Calculated properties

Within r²SCAN+rVV10, one Ar atom in Y2Si2O7 in the amorphous state (energetically preferred site in one glass model, centered 2.46 Å from the nearest atom of the unperturbed network, closest approach Ar–O at 2.72 Å, guest at rest) (remark: a learned potential made the glass; bonds of the glass change) is found to have a harmonic wavenumber of the guest with the glass held still (highest mode) of 190 cm-1, a harmonic wavenumber of the guest with the glass held still (2nd highest mode) of 170 cm-1 and a harmonic wavenumber of the guest with the glass held still (3rd highest mode) of 150 cm-1.
Within r²SCAN+rVV10, the band of the rock of CH3 bonded to N (the higher in wavenumber of 2 such; one mode per cell) at the reacting site after the step O-HfCl3* + Me2NNH2 → O-HfCl2(NHNMe2)* + HCl (earlier: HfCl4 binds at O-H and loses Cl as HCl) on α-cristobalite SiO2(101) with 4.9 single silanols per nm² (1.6 nm² cell) (remark: not checked against measurements; the product may have lower forms) is found to have an infrared intensity (per cell, field normal to the surface) of 2.0 km/mol.